Calculations on MgPt₂In in I4/mmm, tetragonal (under biaxial strain of +1.5% in the (001) plane) with PBEsol yield a calculated Eg of 0.0 eV.
With r2SCAN, we obtain for Mg4SnGe3N8 in P1 a mass density of 4.620 g cm⁻³, a ⟨dNN⟩ of 1.924 Å, an a-axis length of 5.242 Å, a b lattice parameter of 5.603 Å, a c-axis lattice parameter of 6.680 Å and an average bond length from Ge to its 4 closest atoms of 1.872 Å.
Calculations on Mo₂Ge in P4/nmm, tetragonal with r2SCAN yield a minimum optical phonon frequency ω_min at the Γ point (imaginary modes negative) of 103.4 cm^-1.
With HSE06, we obtain for Sc₂ZnO₄ in R3m, rhombohedral (under 4 GPa pressure) a calculated minimum direct band gap of 4.824 eV.
With MS1, we obtain for HgPb3S4 in P-43m (remark: doubtful: the gap is so narrow that the bands may be inverted) a harmonic average of the effective mass of holes over crystal directions of 0.867 m₀.
Calculations on NaLiTe in F4̄3m, cubic with HSE06 yield a calculated Eg of 3.3 eV.
Calculations on BaCaNi in P2₁/m, monoclinic (uniaxially strained by +2% along [100], zero transverse strain) with r2SCAN (remark: without LO-TO splitting) yield an ω_max(Γ) of 178 cm^-1.
Calculations on CuPN2 in I-42d with PBEsol yield a minimum optical phonon frequency ω_min at the Γ point (imaginary modes negative) of 120.8 cm^-1, an average lattice thermal conductivity at 300 K of 14.00 W m⁻¹ K⁻¹, a lattice thermal conductivity κL along c at 300 K of 17.23 W m⁻¹ K⁻¹ and an average lattice thermal conductivity of the isotopically pure crystal at 300 K of 14.06 W m⁻¹ K⁻¹.